Relaxed structures from a DFT study of Zr on Si's site next to interstitial Na in SiO2 (P3221)

They can include metastable forms and reference structures, such as a clean host or a free molecule. Learned potentials proposed many of the starting structures, and made any amorphous part.

A periodic cell (NaO96Si47Zr, charge +1), relaxed in HSE06:
145
Lattice="-12.4556 4.3147 0 -2.4911 -12.9442 0 7.4733 4.3147 10.9336" pbc="T T T"
Si -3.706 -6.32 0.014
Si -11.182 -2.105 0.03
Si -6.126 -2.037 0.035
Si -8.638 2.189 0.034
Si -6.046 -10.755 0.085
Si -13.807 -6.098 0.216
O -12.229 -6.076 0.574
O -12.129 2.507 0.605
O -2.275 -6.102 0.717
O -9.748 -1.806 0.695
O -4.691 -1.849 0.74
O -7.184 2.489 0.655
O -7.254 -6.1 0.764
O -4.678 -10.525 0.886
O -9.775 -6.875 1
O -4.762 -6.852 1.115
O -7.221 -2.465 1.136
O -2.178 -2.547 1.142
O -4.713 1.671 1.072
O -12.25 -2.528 1.166
O -9.687 1.746 1.171
O -2.157 -10.715 1.573
Si -11.184 -6.549 1.72
Si -8.668 -2.256 1.803
Si -6.131 1.97 1.768
Si -11.137 2.054 1.814
Si -6.156 -6.556 1.867
Si -1.228 -6.561 1.854
Si -3.598 -2.244 1.859
Si -3.671 -10.747 2.119
O -11.706 -7.899 2.42
O -6.698 0.626 2.445
O -9.1 -3.656 2.47
O 0.75 -3.586 2.514
O -6.662 -7.898 2.595
O -1.766 -7.891 2.587
O -4.073 -3.553 2.674
O -11.027 -5.391 2.828
O -1.498 0.783 2.812
O -8.617 -1.104 2.931
O 1.428 -1.084 2.906
O -3.433 -1.012 2.886
O -5.958 3.111 2.877
O -5.949 -5.382 2.953
O -1.079 -5.405 2.972
O -3.764 -9.54 3.189
Si -7.63 -8.676 3.627
Si -10.055 -4.341 3.569
Si -7.671 0.022 3.58
Si -10.085 4.352 3.587
Si -5.077 -4.266 3.717
Si -0.121 -4.311 3.658
Si -2.639 -8.537 3.78
Si -2.565 0.024 3.756
O -8.742 -7.667 4.22
O -8.581 1.169 4.244
O -10.937 -3.215 4.304
O 1.442 1.114 4.333
O -1.05 -3.252 4.441
O -6.087 -3.181 4.364
O -3.553 1.106 4.422
O -3.41 -7.389 4.597
O -9.152 -5.098 4.667
O 0.881 -5.006 4.717
O -6.77 -0.644 4.733
O -9.099 3.686 4.677
O -1.648 -9.31 4.785
O -4.239 3.625 4.802
O -4.207 -4.925 4.919
O -1.746 -0.752 4.91
Si -8.738 -6.501 5.333
Si 1.338 -6.382 5.413
Si -6.22 -1.975 5.424
Si -8.659 2.308 5.383
Si -3.711 2.281 5.52
Si 1.301 2.25 5.465
Si -1.237 -2.122 5.571
Si -3.7 -6.251 5.678
O -7.225 -6.416 5.881
O -4.755 -1.608 6.005
O -7.234 2.491 6.109
O -9.754 -1.808 6.234
O 2.712 2.498 6.195
O -2.289 2.583 6.221
O 0.142 -1.876 6.349
O 0.17 -6.872 6.421
O -2.348 -5.906 6.534
O 2.71 -2.435 6.493
O 0.201 1.768 6.539
O -7.241 6.09 6.55
O -2.361 -2.617 6.649
O -7.2 -2.415 6.638
O -4.764 1.795 6.643
O -4.794 -6.751 6.759
Si -6.357 -6.792 7.179
Si -3.814 -2.121 7.189
Si -1.101 -6.589 7.336
Si -8.648 -2.214 7.337
Si 1.364 -2.232 7.334
Si -6.227 2.013 7.277
Si -1.189 2.075 7.286
Si 3.813 2.069 7.288
O -4.486 -3.416 7.893
O -6.722 0.633 7.95
O -4.257 4.742 7.85
O -1.598 -7.937 8.036
O -9.025 -3.629 8.009
O -1.696 0.728 8
O 1.065 -3.625 8.101
O 3.361 0.732 8.058
O -6.649 -5.675 8.302
O -3.599 -1.026 8.336
O 1.497 -1.066 8.431
O -0.97 3.201 8.416
O 3.978 3.269 8.355
O -0.729 -5.489 8.482
O 3.889 -5.406 8.496
O -6.182 3.116 8.456
Na -2.601 -4.338 8.593
Si 2.464 -8.639 9.099
Si -2.61 -0.006 9.096
Si -7.663 0.083 9.141
Si -5.161 4.191 9.08
Si -0.051 4.294 9.141
Si 0.179 -4.351 9.212
Zr -5.655 -4.309 9.191
Si 2.398 0.055 9.156
O 3.847 -3.069 9.731
O 1.582 -7.501 9.821
O -0.913 -3.314 9.84
O 1.424 1.152 9.817
O -6.017 5.349 9.801
O -1.032 5.371 9.829
O -3.548 1.006 9.907
O -6.664 -2.992 10.137
O -1.629 -0.802 10.1
O -4.172 -5.1 10.215
O -4.197 3.531 10.189
O 5.844 3.558 10.212
O 3.281 -0.598 10.335
O 0.901 3.662 10.273
O 1.038 -5.003 10.383
O -6.763 -0.431 10.388
Si -1.146 -2.095 10.915
Si 6.329 2.194 10.911

A periodic cell (NaO96Si47Zr, charge +1), relaxed in DD-r2SCAN (41.7% exact exchange):
145
Lattice="-12.2604 4.2471 0 -2.4521 -12.7414 0 7.3562 4.2471 10.7833" pbc="T T T"
Si -3.633 -6.198 0.015
Si -10.988 -2.044 0.026
Si -6.013 -1.984 0.036
Si -8.478 2.177 0.035
Si -5.935 -10.576 0.095
Si -13.579 -5.973 0.207
O -12.005 -5.979 0.526
O -11.887 2.469 0.546
O -9.542 -1.776 0.648
O -7.015 2.436 0.619
O -7.093 -6.016 0.71
O -2.191 -5.995 0.669
O -4.565 -1.814 0.688
O -4.541 -10.367 0.827
O -9.584 -6.775 1.021
O -4.635 -6.746 1.14
O -4.58 1.638 1.126
O -12.011 -2.484 1.18
O -2.091 -2.509 1.163
O -7.055 -2.431 1.162
O -9.488 1.719 1.185
O -2.073 -10.557 1.572
Si -11.005 -6.469 1.69
Si -6.048 -6.483 1.839
Si -1.194 -6.473 1.824
Si -8.515 -2.247 1.779
Si -3.526 -2.235 1.833
Si -6.018 1.907 1.76
Si -10.948 2.002 1.779
Si -3.586 -10.61 2.082
O -11.553 -7.813 2.349
O -8.975 -3.647 2.392
O 0.717 -3.567 2.432
O -6.614 0.568 2.39
O -6.579 -7.827 2.517
O -1.755 -7.799 2.516
O -4.039 -3.545 2.592
O -1.48 0.72 2.733
O -10.889 -5.341 2.817
O -5.893 -5.342 2.95
O -8.506 -1.133 2.93
O 1.375 -1.101 2.893
O -3.403 -1.044 2.892
O -5.903 3.017 2.892
O -1.085 -5.352 2.964
O -3.713 -9.433 3.162
Si -9.929 -4.271 3.512
Si -7.582 0.015 3.539
Si -9.96 4.285 3.536
Si -7.539 -8.544 3.58
Si -0.148 -4.231 3.602
Si -2.62 -8.4 3.722
Si -5.031 -4.203 3.664
Si -2.543 0.022 3.707
O -8.625 -7.503 4.13
O -10.788 -3.108 4.186
O 1.384 1.133 4.242
O -8.477 1.183 4.155
O -6.024 -3.097 4.269
O -1.07 -3.147 4.33
O -3.51 1.136 4.316
O -3.395 -7.236 4.484
O -9.047 -4.976 4.644
O -8.986 3.665 4.645
O 0.836 -4.874 4.691
O -6.698 -0.597 4.717
O -1.641 -9.119 4.758
O -4.196 3.609 4.774
O -4.168 -4.806 4.882
O -1.741 -0.693 4.894
Si -8.595 -6.374 5.262
Si 1.328 -6.252 5.328
Si -8.511 2.294 5.31
Si -6.123 -1.928 5.357
Si 1.294 2.24 5.391
Si -3.64 2.268 5.444
Si -1.214 -2.068 5.498
Si -3.641 -6.134 5.596
O -7.081 -6.301 5.769
O -4.652 -1.588 5.897
O -7.072 2.457 5.985
O -9.556 -1.765 6.104
O -2.21 2.55 6.106
O 2.723 2.46 6.064
O 0.183 -1.857 6.225
O 0.217 -6.777 6.36
O -2.278 -5.819 6.416
O 2.723 -2.396 6.453
O 0.248 1.747 6.495
O -7.08 5.982 6.498
O -2.296 -2.584 6.589
O -7.053 -2.386 6.587
O -4.647 1.752 6.578
O -4.696 -6.651 6.691
Si -6.255 -6.707 7.071
Si -3.758 -2.12 7.093
Si -1.072 -6.524 7.235
Si -8.509 -2.19 7.239
Si 1.355 -2.23 7.242
Si -6.116 1.957 7.17
Si -1.162 2.015 7.191
Si 3.764 2.005 7.187
O -4.439 -3.417 7.747
O -4.214 4.628 7.707
O -6.642 0.587 7.805
O -1.698 0.661 7.837
O -1.602 -7.874 7.877
O -8.922 -3.599 7.869
O 3.272 0.665 7.9
O 1.032 -3.631 7.955
O -6.58 -5.629 8.204
O -3.582 -1.06 8.263
O 3.889 3.164 8.285
O -0.733 -5.466 8.412
O 3.797 -5.344 8.41
Na -2.573 -4.303 8.449
O 1.438 -1.103 8.368
O -6.098 3.023 8.367
O -0.991 3.096 8.358
Si 2.393 -8.508 8.979
Si -2.6 -0.013 8.964
Si 2.328 0.046 9.031
Si -7.568 0.088 9.014
Si -5.103 4.124 8.952
Si -0.078 4.218 9.016
Zr -5.604 -4.251 9.079
Si 0.158 -4.303 9.091
O 3.763 -2.983 9.569
O 1.38 1.171 9.65
O -5.96 5.29 9.63
O 1.519 -7.361 9.664
O -0.921 -3.244 9.665
O -3.516 1.04 9.723
O -1.031 5.33 9.655
O -6.595 -2.892 9.966
O -1.629 -0.756 9.995
O -4.1 -4.975 10.113
O -4.144 3.528 10.083
O 5.741 3.539 10.104
O 3.209 -0.551 10.226
O 0.866 3.643 10.168
O 1 -4.898 10.287
O -6.673 -0.372 10.271
Si -1.118 -2.054 10.759
Si 6.244 2.173 10.756
